Simulation summary

According to r²SCAN+rVV10, In2RbCsBr8 [No. 82] has an absolute value of the nuclear quadrupole coupling constant of rubidium of 1.19 MHz and a highest zero-field quadrupole resonance frequency of the Rb nuclei of 0.593 MHz.